First-principles data

At the GGA-PBEsol level, AgGaSeS (I212121) (-2% biaxial strain in the (001) plane) shows a hole mass (harmonic mean over directions) of 0.228 m_e, an energy relative to the unstrained cell of 3.721 meV/atom and a mean in-plane stress, positive in tension of -1.280 GPa.
At the SevenNet-0 (machine-learned potential) level, TaNb$_3$Co$_{12}$ (Pmm2) (uniaxial [010] strain of -3.6%) shows a volume of 12.0 Å³/atom.
At the vdW-DF-cx level, BiIn$_2$GaO$_6$ (R3) (remark: doubtful: it includes the strain energy of another functional's geometry) shows an energy of formation of -1.61 eV/atom.
At the GFN1-xTB (tight binding) level, SiSn (P3m1) shows a volume of 27.0 Å³/atom.